{"compound": "HgCdAgBSe4", "space_group": "I-4", "method": "revTPSS", "remark": "doubtful: it includes the strain energy of another functional's geometry", "energy of mixing ΔE_mix (reference states: AgHg2BSe4 and AgCd2BSe4, both in space group I-4) [meV atom⁻¹]": -2.524}